Simulation summary

Formula & Symmetry & Case & Theory & 3D percolation barrier for lithium vacancy hopping, computed with a machine-learning force field (MLFF) [eV] \\
\hline
Li$_{10}$Ni$_{27}$O$_{40}$Sn$_{3}$ & P1, no. 1 & ion: Li, by: vacancy, directions: 3 & a learned potential (on structures that it relaxed and DFT didn't) & 2.10 \\